Computed values

H:Si(110) surface, reaction GaCH3(g) + H* → GaH(CH3)* (insertion in a surface bond) at a surface Si atom, 1.25 nm² supercell
functional: rev-vdW-DF2//r2SCAN+rVV10
remark: not checked against measurements
E_ads before reaction (negative = bound): -0.32 eV
reaction energy ΔEr with respect to the isolated reactants: -1.09 eV

amorphous SiO2 with 4.1 F per nm², ligand transfer F* + SiCl4 → Cl* + SiFCl3, which hands Cl to a top Si atom (originally bonded to 3 O and 1 F), 1.45 nm² cell
functional: ωB97M-V//r2SCAN+rVV10
remark: not checked against measurements; one patch of a glass that a learned potential made
reactant adsorption energy before reaction (negative means binding): -0.57 eV
energy of reaction between the separated reactants and the separated products: 0.02 eV
ΔE_rxn (separated reactants → adsorbed products, before desorption): -0.22 eV
reaction energy of the product desorption step: 0.24 eV